[r²SCAN+DMFT on the frontier bands at 600 K, paramagnetic] NbK2Se3 [P6_3/mcm], bands: r2scan, kelvin: 600: paramagnet's gap by DMFT on the frontier bands = 0.0 eV, paramagnet's lasting local moment along one axis by DMFT on the frontier bands = 1 μB
[DFT (r2SCAN)] CuFe2Zr [Cmcm]: density = 7.59 g/cm³, energy above competing phases = 210 meV/atom, cohesive energy = 4.69 eV/atom, states at Fermi level = 0.81 per eV per atom
[the RPA on two polymorphs] cubic spinel Al2ZnS4: correction by the RPA to the energy above the start = 0.0 meV per atom, energy above the start by the RPA = 0.0 meV per atom
[r²SCAN+rVV10] NbGaCoS4 [Pm]: volume = 19 Å³/atom